Calculated properties

DFT (PBEsol) predicts that monoclinic CdSnAsP (space group #9) has a volume of 26 Å³/atom.
DFT (PBEsol) predicts that rhombohedral GaAlAsSb (space group #160) has a volume of 26 Å³/atom.
MACE-MPA-0 (machine-learned potential) gives trigonal CsRbPb2Sn2O7 (space group #143) a volume of 24 Å³/atom.
MACE-MPA-0 (machine-learned potential) gives BaSrPb2S4O16 (space group Pm) a volume of 14 Å³/atom.